Calculated properties

| crystal | symmetry | case | theory | remark | result |
|---|---|---|---|---|---|
| Cr5HfNb6Se18 | P-31m, trigonal | - | r2SCAN | - | calculated electronic band gap 0.0 eV |
| Mo2Sb3P2 | Amm2, orthorhombic | - | r2SCAN+rVV10 | - | cell volume per atom 21 Å^3/atom |
| Li7Fe4Co4As8 | Pmm2, orthorhombic | double counting: fixed, kelvin: 600 | PBEsol+DMFT at 600 K with a fixed double counting | - | share of the density of states projected onto magnetic ions at the poorer gap edge in dynamical mean-field theory (0 if there is no gap or a wide band sets it) 0.00 % |
| cubic BAs | F-43m | - | diffusion Monte Carlo on cohesion (with LDA's fixed nodes, against r2SCAN+rVV10) | - | DMC correction to the cohesive energy -0.16 eV per atom |
| BaCdInBi2 | R-3m, rhombohedral | - | r2SCAN+rVV10 | - | formation energy from the elements -0.5 eV per atom |
| Mg2Hf3Ta2N8H2 | R-3m, rhombohedral | - | r2SCAN+rVV10, quasi-harmonic to first order | - | average linear CTE at 300 K (r2SCAN) 7.5 ×10⁻⁶ K⁻¹; r2SCAN average linear TEC in the range 300–1000 K 9.4 ×10⁻⁶ K⁻¹; r2SCAN-calculated mean Grüneisen constant at 300 K 0.91; constant-volume thermal pressure coefficient at 300 K from the r2SCAN functional 2.47 MPa/K; r2SCAN lattice thermal expansion coefficient (1/a)(da/dT) at 300 K 5.6 ×10⁻⁶ K⁻¹; linear thermal expansion coefficient along the b axis at 300 K (r2SCAN) 5.6 ×10⁻⁶ K⁻¹ |
| Ti3B | Cmcm, orthorhombic | - | r2SCAN | - | net spin moment 0.0 Bohr magnetons per atom |
| CrMnAsF | P4_2/nmc, tetragonal | - | r2SCAN+rVV10 | - | net spin moment 0.0 Bohr magnetons per atom |
| AuIn2Bi | P-3m1, trigonal | - | r2SCAN+rVV10 | - | cell volume per atom 26 Å^3/atom |
| Nb2VS4 | Pmma, orthorhombic | - | r2SCAN+rVV10 | - | net spin moment 0.0 Bohr magnetons per atom |
| MgCd2ZnTe4 | I-4 | - | HSEsol | - | formation energy from the elements -0.7 eV per atom |
| SrScSiBO6 | P21/c | - | r2SCAN | - | cell volume per atom 11 Å^3/atom |
| Ti2Ta4VCr11 | P3m1 | - | r2SCAN | - | calculated electronic band gap 0.0 eV |
| TaFeAl2 | R3m, rhombohedral | - | r2SCAN | the magnetic order is undecided | maximum local magnetic moment 2.91 Bohr magnetons; spontaneous magnetization 0.00 T; spin polarization ratio at the Fermi energy (absolute value) 0.00 %; energy gain of the FM state over the most stable alternative spin configuration -56 meV per magnetic atom |
| FrAcPo2 | R-3m, rhombohedral | - | HSE06 | - | bulk modulus K at the HSE06 level 21 GPa; shear modulus (HSE06) 12 GPa; modulus of elasticity (HSE06) 30 GPa |
| Rh2Pd3Bi4 | Pmmn, orthorhombic | - | r2SCAN+rVV10 | - | cell volume per atom 21 Å^3/atom |